Compound & Symmetry & System & Method & Remark & Result & experimental value \\
\hline
Au-Ag-Zn compound AuAg₂Zn & #119 & keeping the AuCu₂Zn lattice & HSEsol & - & average DOS within approximately ±0.2 eV of the Fermi level 0.212 states/eV per atom; mean Fermi velocity ⟨vF⟩ 15.15 10⁵ m/s & - \\
In2GaAlP4 & Pm & -3% uniaxial strain along [010] & DD-PBE0 & - & calculated energy gap 1.53 eV & unstrained Al0.25Ga0.25In0.5P (alloy, F-43m): band gap = 2.25 eV (disordered alloy, at direct-indirect crossover composition) \\
Ti3MoGa2 & P2/m & - & optB88-vdW & - & average DOS within approximately ±0.4 eV of the Fermi level 0.614 states/eV per atom & - \\
SnGe2Si2 & R3m & - & r2SCAN & - & cell length a 4.075 Å; c 49.99 Å; mass density 4.437 g/cm³; average distance from each atom to its closest neighbor 2.442 Å & - \\
Ba₃Y₄O₉ (barium yttrium oxide) & #148 & - & MACE-MPA-0+D3(BJ) (machine-learned potential) & - & min. optical phonon freq. at Γ (imag. as negative) -141.7 cm⁻¹ & - \\
KAlSnO₄ (potassium aluminum tin oxide) & #82 & - & HSE06 & without LO-TO splitting & highest optical phonon frequency at Γ 864 cm⁻¹ & - \\
Mg₈SeSTe₆ & #6 & [010] axis strained uniaxially by -2% & PBEsol & - & calculated minimum direct energy gap 2.271 eV & - \\
La₂Sr₃O₅Te & #123 & - & PBEsol & - & mean atomic volume 21.8 Å^3/atom & - \\
Zn₄MgSe₂Te₃ & #119 & [001] axis strained uniaxially by -1.2% & HISS+SOC & - & calculated minimum direct energy gap 2.181 eV & - \\
YCoSi (yttrium cobalt silicide) & #129 & - & PBEsol & - & enthalpy of formation -0.82 eV/atom & - \\
cubic double perovskite TaScBa₂O₆ & - & - & r2SCAN-L & - & mean atomic volume 14.0 Å^3/atom & - \\
CsInCl₂ (cesium indium chloride) & #166 & - & PBEsol & - & C33 21.92 GPa; C44 11.56 GPa; Poisson's ratio (Voigt–Reuss–Hill average) 0.349; polycrystalline longitudinal sound velocity 2.713 km s⁻¹; aggregate shear-wave velocity VS 1.307 km s⁻¹; θD^el 132.9 K & - \\
In3AlN2As2 & C2 & - & r2SCAN & - & calculated minimum direct energy gap 0.294 eV & - \\
Mg-Sc-Ir-Cu compound MgScIrCu & #216 & - & LDA & - & enthalpy of formation -0.48 eV/atom & - \\
Pd-Pb compound Pd₅Pb & #12 & - & HSE06 & - & mean atomic volume 16.1 Å^3/atom & - \\
D022 Al₃Nb & - & -1.6% (110) biaxial strain & LDA & - & average DOS within approximately ±0.2 eV of the Fermi level 0.159 states/eV per atom; mean Fermi velocity ⟨vF⟩ 2.881 10⁵ m/s & - \\
Zn-Rh-Ni compound Zn₄RhNi & #139 & - & vdW-DF3-opt2 & - & mean atomic volume 15.7 Å^3/atom & - \\
V4Mo & R-3m & at 8 GPa & PET-OMAD-S (machine-learned potential) & without LO-TO splitting & highest optical phonon frequency at Γ 276 cm⁻¹ & - \\
Zr₂InC (zirconium indium carbide) & #166 & - & MACE-MPA-0 (machine-learned potential) & - & C44 46.40 GPa; Poisson's ratio (Voigt–Reuss–Hill average) 0.272; polycrystalline longitudinal sound velocity 5.239 km s⁻¹; aggregate shear-wave velocity VS 2.934 km s⁻¹; θD^el 368.1 K & - \\
BePbSn₂Te₄ (beryllium lead tin telluride) & #10 & - & mBEEF & doubtful: it includes the strain energy of another functional's geometry & enthalpy of formation -0.09 eV/atom & - \\
Mg2Zn3STe4 & R3m & - & MS-B86bl & - & calculated energy gap 1.55 eV & - \\
Mg₃CdO₄ (magnesium cadmium oxide) & #25 & - & r2SCAN & - & hole conductivity effective mass (directional harmonic mean) 0.997 m₀ & - \\
Ga3AlSb4 & Pmm2 & - & PBEsol & without LO-TO splitting & highest optical phonon frequency at Γ 318 cm⁻¹ & - \\
ZnHfN₂ (zinc hafnium nitride) & #122 & +2.4% (001) biaxial strain & QSGW & - & calculated energy gap 3.77 eV & - \\